With PBEsol, we obtain for LiNiO6Cl [P312] a calculated direct gap Eg,dir of 1.241 eV.

Calculations on niobium phosphide [I4₁md] (-3% biaxial strain in the (001) plane) with PBEsol yield a mean atomic volume of 15.1 A^3/atom.

With PET-OMat-S (machine-learned potential), we obtain for pyrochlore Gd₂Mo₂O₇ (-0.5% uniaxial strain along [001]) a mean atomic volume of 13.0 A^3/atom.

With WC, we obtain for Ag [Fm-3m] a D(E) averaged from about 0.2 eV below to about 0.2 eV above EF of 0.276 states/eV per atom and a Fermi velocity averaged over the Fermi surface of 13.87 10⁵ m/s.

With PBE+U, we obtain for Ba₆ZnV₂O₁₂ [C2/m] a mean atomic volume of 15.7 A^3/atom.

Calculations on HfCoB2 [I-4m2] with PBE (remark: doubtful: it includes the strain energy of another functional's geometry) yield a formation energy per atom of -0.45 eV/atom.

With PBE, we obtain for zinc-blende SnC [F-43m] a polycrystalline shear modulus in the Voigt-Reuss-Hill approximation of 85.71 GPa, a Young's modulus E in the Hill approximation of 209.1 GPa, an elastic constant C11 of 198.7 GPa, an elastic constant C12 of 87.03 GPa and an elastic constant C44 of 114.2 GPa.

Calculations on Mn3Sn [P63/mmc] (+1% biaxial strain in the (0001) plane, other dimensions held) with PBEsol yield an average nearest-neighbour interatomic distance of 2.508 Å, a minimum first-shell coordination distance d_min of Mn of 2.439 Å and a longest Mn–X distance (X = first-shell neighbor) of 2.982 Å.

With HSE06@PBE, we obtain for a sheet of In4Se3S a calculated direct gap Eg,dir of 2.350 eV.

Calculations on rutile tin dioxide [P4₂/mnm] with LDA yield a calculated bandgap of 1.15 eV. Experimentally, it has a band gap of 3.5 eV (approximate).

With PBE, we obtain for an isolated sheet of HfPtS₂Te₂ (+2% uniaxial strain in its plane, at right angles to a shortest lattice vector) a D(E) averaged from about 0.2 eV below to about 0.2 eV above EF of 0.227 states/eV per atom.

With LDA, we obtain for CdGeO₂Cl₂ [Pmm2] an electron effective mass m* of 0.26 m0.

Calculations on Ti2TaNbN4 [R3m] with LAK (remark: doubtful: it includes the strain energy of another functional's geometry) yield a formation energy per atom of -1.34 eV/atom.

Calculations on LaInGa [P6̄m2] (-1.5% biaxial strain in the (10-10) plane) with PBE+D4 yield a D(E) averaged from about 0.2 eV below to about 0.2 eV above EF of 0.576 states/eV per atom and a Fermi velocity averaged over the Fermi surface of 4.874 10⁵ m/s.

Calculations on CoNiPCl [P3m1] with LDA yield a Fermi velocity averaged over the Fermi surface of 2.348 10⁵ m/s and a largest single-site spin moment (m_max) of 1.768 μ_B.

Calculations on Pt3NiGeSi3 [Pm] (+3% uniaxial strain along [001]) with PET-OMat-S (machine-learned potential) yield a mean atomic volume of 15.1 A^3/atom.

Calculations on BaSrHfZrO₆ [P2/m] with MACE-MPA-0+D3(BJ) (machine-learned potential) yield a mean atomic volume of 14.5 A^3/atom.

Calculations on Mg₃CdS₄ [P4̄3m] (-3% biaxial strain in the (111) plane) with PBE0@PBE yield a calculated bandgap of 4.42 eV.

With PBE, we obtain for Sc₂AlInN₄ [Pmm2] (remark: doubtful) a harmonic average of the effective mass of holes over crystal directions of 0.603 m0.

With PBE, we obtain for ScFe₄P₂ [P4₂/mnm] a net spin moment of 0.53 μB/atom.

With revPBE, we obtain for HfZr4N5 [I4/m] (+1.2% biaxial strain in the (100) plane) a D(E) averaged from about 0.2 eV below to about 0.2 eV above EF of 0.350 states/eV per atom, a strain energy per atom of 5.202 meV per atom and a half-trace of the in-plane stress tensor (compression negative) of 5.623 GPa.

Calculations on ScVSi2 [Pmma] with PBE yield a formation energy per atom of -0.34 eV/atom.

Calculations on CuIn₂ [I4/mmm] with PBE+D3(BJ) (remark: without LO-TO splitting) yield a highest phonon wavenumber at q = 0 (without LO–TO splitting) of 130 cm-1.

With PBE, we obtain for cubic cadmium selenide [F4̄3m] a Voigt-Reuss-Hill Poisson ratio ν_VRH of 0.350, an isotropic aggregate VP of 3.503 km s⁻¹, a transverse wave speed cT in a polycrystalline solid of 1.682 km s⁻¹ and a θD from the mean sound velocity of 181.5 K. In the lab, CdSe (P63mc) shows a Poisson's ratio of 0.37, a longitudinal speed of sound of 3.57 km/s (single crystal, low temperature, resonant Brillouin scattering) and a Debye temperature of 181 K. In the lab, CdSe (hexagonal, class 6mm, P63mc) shows a transverse speed of sound of 1540 m/s (piezoelectrically stiffened shear mode v4D).

Calculations on CuAu-I ordered GaInAs₂ [P4̄m2] (at 1.5 GPa) with r2SCAN+rVV10 yield a calculated bandgap of 0.48 eV. Experiment gives Ga0.5In0.5As (alloy, F-43m) at ambient pressure a band gap of 0.75 eV.

With PET-MAD-S 1.6 (machine-learned potential), we obtain for an isolated sheet of SnSc₂Te₄ (remark: without LO-TO splitting) a highest phonon wavenumber at q = 0 (without LO–TO splitting) of 243 cm-1.

Calculations on an isolated sheet of CuGaSeTe with PBEsol yield an average nearest-neighbour interatomic distance of 2.424 Å, a vertical distance between the top and bottom atoms of 4.450 Å, a unit-cell edge length a of 3.890 Å and an average Cu-site bond length (4 nearest neighbors) of 2.423 Å.

With SCAN, we obtain for LiLaSb2O7 [I-4m2] (-1.5% biaxial strain in the (001) plane) (remark: doubtful) a harmonic average of the effective mass of holes over crystal directions of 4.786 m0.

With PBEsol, we obtain for a sheet of InGaTe2 (remark: without LO-TO splitting) a highest phonon wavenumber at q = 0 (without LO–TO splitting) of 249 cm-1.

With r²SCAN, we obtain for matlockite-type BaFI a formation energy per atom of -3.29 eV/atom.

With PBE, we obtain for WSnS₄ [P6̄m2] (remark: doubtful: it includes the strain energy of another functional's geometry) a formation energy per atom of -0.32 eV/atom.

With HSE06@PBE, we obtain for Zn₃S₂Se [P3m1] a calculated bandgap of 2.59 eV.